First-principles data

formula & symmetry & system & method & a [Å] & length of lattice vector b [Å] & cell parameter along the c axis [Å] & ρ [g/cm³] & mean nearest-neighbor separation [Å] & shortest Ge–neighbor distance in the first coordination shell [Å] \\
\hline
monoclinic GeSi2N4 & P2_1/m, monoclinic & -1% uniaxial strain parallel to [010] & PBEsol & 7.758 & 2.935 & 7.789 & 3.983 & 1.747 & 1.810 \\